CH₂OH on Ru(101̄5)
functional: rev-vdW-DF2
net Bader charge on the adsorbate: -0.20 e
work function change on adsorption (one adsorbate per 1.35 nm²): -0.16 eV
highest harmonic wavenumber of the adsorbate: 3362 cm-1

trifluoroacetylacetone (enol) adsorbed on bare W(110), coverage 0.88 per nm², intact
functional: r²SCAN+rVV10
net Bader charge on the adsorbate: -1.49 e
work function change on adsorption: -0.47 eV

Ti(NH)Br2 adsorbed on N/Ti-terminated TiN(100)
functional: rev-vdW-DF2
net Bader charge on the adsorbate: -0.49 e
work function change on adsorption (one adsorbate per 1.07 nm²): 0.66 eV
highest harmonic wavenumber of the adsorbate: 3417 cm-1

iPrOH adsorbed on α-cristobalite SiO2(101) with 4.9 single silanols per nm², coverage 0.61 per nm², intact
functional: r²SCAN+rVV10
net Bader charge on the adsorbate: 0.05 e
vacuum level shift on adsorption: -0.42 eV

SiH2(NHtBu)2 adsorbed on β-Si3N4(0001) with 6.0 OH and 6.0 NH per nm², coverage 0.67 per nm², intact
functional: r²SCAN+rVV10
remark: the surface is metastable, as it has a lower form
net Bader charge on the adsorbate: 0.10 e
vacuum level shift on adsorption: -0.84 eV

N(CH₃)₂/δ-Ni₂Si(100) (Ni-terminated, axes b < a < c)
functional: rev-vdW-DF2
net Bader charge on the adsorbate: -0.62 e
work function change on adsorption (one adsorbate per 1.05 nm²): -0.53 eV
highest harmonic wavenumber of the adsorbate: 3022 cm-1

Cu(cyclo[CH2CH2CHCHCH2CHCHCH])(hfac) adsorbed on Cu(111), hfac: hexafluoroacetylacetonate
functional: rev-vdW-DF2
remark: some starts fell apart, so it may be short-lived
net Bader charge on the adsorbate: -0.44 e
work function change on adsorption (one adsorbate per 1.41 nm²): -0.33 eV
highest harmonic wavenumber of the adsorbate: 3130 cm-1

SiI2OH adsorbed on Ru/Si-terminated CsCl-type RuSi(110)
functional: rev-vdW-DF2
net Bader charge on the adsorbate: 0.10 e
work function change on adsorption (one adsorbate per 0.97 nm²): -0.30 eV
highest harmonic wavenumber of the adsorbate: 3678 cm-1

Co/Si-terminated CoSi(100) with adsorbed CH₂OH
functional: rev-vdW-DF2
net Bader charge on the adsorbate: -0.57 e
work function change on adsorption (one adsorbate per 1.17 nm²): -0.38 eV
highest harmonic wavenumber of the adsorbate: 3583 cm-1

Mo(N(CH3)2)3N adsorbed on Mo/N-terminated β-Mo2N(001)
functional: rev-vdW-DF2
net Bader charge on the adsorbate: -0.88 e
work function change on adsorption (one adsorbate per 1.62 nm²): -0.46 eV
highest harmonic wavenumber of the adsorbate: 3051 cm-1

Al/Ir-terminated IrAl(110) with adsorbed CHNH
functional: rev-vdW-DF2
net Bader charge on the adsorbate: -0.69 e
work function change on adsorption (one adsorbate per 1.02 nm²): -0.63 eV
highest harmonic wavenumber of the adsorbate: 3343 cm-1

acetic acid adsorbed on Mo(110), with half a layer of O in threefold hollows (2×1), coverage 0.89 per nm², intact
functional: r²SCAN+rVV10
net Bader charge on the adsorbate: 0.03 e
work function change on adsorption: -0.94 eV

H2S adsorbed on graphite(0001), coverage 0.77 per nm², intact
functional: r²SCAN+rVV10
net Bader charge on the adsorbate: 0.00 e
work function change on adsorption: -0.08 eV

N adatom on Si-terminated TaSi₂(101̄2)
functional: rev-vdW-DF2
remark: the surface itself rearranges
net Bader charge on the adsorbate: -1.70 e
work function change on adsorption (one adsorbate per 1.53 nm²): -0.02 eV
highest harmonic wavenumber of the adsorbate: 681 cm-1

TaF₅ adsorbate on a bare silicon (100) substrate, p(2×2) buckled-dimer surface, coverage 0.85 per nm², intact
functional: r²SCAN+rVV10
remark: partly dissociated, with a bond stretched by over 18%
net Bader charge on the adsorbate: -0.57 e
vacuum level shift on adsorption: 0.10 eV

AsH₃ on the clean bixbyite Y₂O₃(111) surface, coverage 0.52 per nm², intact
functional: r²SCAN+rVV10
remark: at best metastable, as a reacted form is lower in r2SCAN+rVV10
net Bader charge on the adsorbate: 0.00 e
vacuum level shift on adsorption: -0.14 eV

MoF₆/r-SnO₂(110) (clean), coverage 0.78 per nm², intact
functional: r²SCAN+rVV10
remark: the gap nearly closes, so it's sensitive to the cell and method; at best metastable, as a reacted form is lower in r2SCAN+rVV10
net Bader charge on the adsorbate: -0.11 e
vacuum level shift on adsorption: -0.75 eV

C2 surface species on an Al₃Ta(110) slab with aluminum termination
functional: rev-vdW-DF2
net Bader charge on the adsorbate: -2.83 e
work function change on adsorption (one adsorbate per 1.4 nm²): 0.30 eV
highest harmonic wavenumber of the adsorbate: 1166 cm-1

CH₂CH₂OH on Ir(111)
functional: rev-vdW-DF2
net Bader charge on the adsorbate: -0.06 e
work function change on adsorption (one adsorbate per 1.03 nm²): -0.88 eV
highest harmonic wavenumber of the adsorbate: 3529 cm-1

HF adsorbed on fluorinated rutile GeO₂(110) with 5.6 terminal and 5.6 bridging F per nm², coverage 0.93 per nm², intact
functional: r²SCAN+rVV10
net Bader charge on the adsorbate: 0.00 e
vacuum level shift on adsorption: 0.20 eV

SiH₂Cl₂ on a suspended single layer of WS₂, coverage 0.72 per nm², intact
functional: r²SCAN+rVV10
net Bader charge on the adsorbate: 0.00 e
vacuum level shift on adsorption: -0.10 eV

Sn(NMe2)4 adsorbed on bare β-Ga2O3(010), coverage 0.73 per nm², intact
functional: r²SCAN+rVV10
remark: partly dissociated, with a bond stretched by over 18%; the surface is metastable, as it has a lower form
net Bader charge on the adsorbate: 0.34 e
vacuum level shift on adsorption: -1.51 eV

Ti(NMe2)4 adsorbed on Ge(100)-(2×1), with one Cl on each dimer atom, coverage 0.78 per nm², intact
functional: r²SCAN+rVV10
remark: the gap nearly closes, so it's sensitive to the cell and method; at best metastable, as a reacted form is lower in r2SCAN+rVV10
net Bader charge on the adsorbate: 0.10 e
vacuum level shift on adsorption: -0.40 eV

EtNH2 adsorbed on amorphous HfO2 with 6.7 OH per nm², coverage 0.84 per nm², intact
functional: r²SCAN+rVV10
remark: one small patch, and a learned potential made the glass
net Bader charge on the adsorbate: 0.05 e
vacuum level shift on adsorption: -0.36 eV

TaF adsorbed on the N termination of epsilon-TaN(101̄1)
functional: rev-vdW-DF2
net Bader charge on the adsorbate: 0.74 e
work function change on adsorption (one adsorbate per 1.12 nm²): 0.43 eV
highest harmonic wavenumber of the adsorbate: 628 cm-1

SiBrI* on Si-terminated TiSi(210) (cell axes b < c < a)
functional: rev-vdW-DF2
net Bader charge on the adsorbate: -0.60 e
work function change on adsorption (one adsorbate per 0.97 nm²): 0.04 eV
highest harmonic wavenumber of the adsorbate: 318 cm-1

Ti(OMe)4 adsorbed on hydroxylated monoclinic ZrO2(-111), with 4.5 bridging OH per nm², coverage 0.75 per nm², intact
functional: r²SCAN+rVV10
remark: a bond of the surface opens
net Bader charge on the adsorbate: -0.06 e
vacuum level shift on adsorption: -0.34 eV

BF₃ adsorbed on hydroxylated α-Al₂O₃(0001) with 15.3 × 10¹⁴ bridging OH per cm², coverage 0.73 per nm², intact
functional: r²SCAN+rVV10
net Bader charge on the adsorbate: -0.08 e
vacuum level shift on adsorption: 0.87 eV

RuCl(CO)2 adsorbed on Al-terminated RuAl(100)
functional: rev-vdW-DF2
net Bader charge on the adsorbate: -2.39 e
work function change on adsorption (one adsorbate per 1.07 nm²): 1.66 eV
highest harmonic wavenumber of the adsorbate: 1891 cm-1

ring-C5 adsorbed on Rh(111), ring-C5: a ring of bare carbon atoms
functional: rev-vdW-DF2
net Bader charge on the adsorbate: -1.02 e
work function change on adsorption (one adsorbate per 1.01 nm²): 0.09 eV
highest harmonic wavenumber of the adsorbate: 1004 cm-1

BMe3 adsorbed on bare anatase TiO2(101), coverage 0.86 per nm², intact
functional: r²SCAN+rVV10
net Bader charge on the adsorbate: 0.02 e
vacuum level shift on adsorption: -0.26 eV

cyclo[CCH₂CH₂CHCHCH₂CH₂CH]* on Al-terminated θ-CuAl₂(001)
functional: rev-vdW-DF2
net Bader charge on the adsorbate: -2.02 e
work function change on adsorption (one adsorbate per 1.46 nm²): -0.19 eV
highest harmonic wavenumber of the adsorbate: 3023 cm-1